Computed values

| Formula | Space group | System | Functional | Remark | Energy of formation [eV per atom] | measured |
|---|---|---|---|---|---|---|
| Gd2Ru2O7 (gadolinium ruthenate) | I4_1/amd | - | PBE+U | - | -2.58 | - |
| InBP2 | P-4m2 | - | GGA-PBE | - | 0.06 | - |
| Co3PdGeSi3 | R3 | - | MACE-MPA-0 (machine-learned potential) | - | -0.42 | - |
| lead tin titanium oxide (Pb2SnTiO6) | P4/mmm | - | GGA-PBE | - | -1.79 | - |
| platinum nickel silicide (PtNiSi) | P3m1 | - | LDA | doubtful: it includes the strain energy of another functional's geometry | -0.54 | - |
| CoNi3W8 | Pm-3m | - | GGA-PBEsol | - | 0.79 | - |
| Al3BP2As2 | Pmm2 | - | GGA-PBEsol | - | -0.26 | - |
| 4H-SiC | P63mc | started as P63mc (form 2) | vdW-DF-cx | doubtful: it includes the strain energy of another functional's geometry | -0.29 | formation enthalpy -66.6 kJ/mol, or -0.345 eV/atom (4H) |
| Zn5SeTe4 | Imm2 | - | GGA-PBE | doubtful: it includes the strain energy of another functional's geometry | -0.49 | - |
| CaCH2Se3Cl | C2/m | - | BLYP | doubtful: it includes the strain energy of another functional's geometry | -0.52 | - |
| Sn4S6TeSe | Pm | - | PET-MAD-S 1.6 (machine-learned potential) | doubtful: it includes the strain energy of another functional's geometry | -0.42 | - |
| indium gallium aluminum oxide (InGaAl2O6) | P-3m1 | - | GGA-PBE | doubtful: it includes the strain energy of another functional's geometry | -2.28 | - |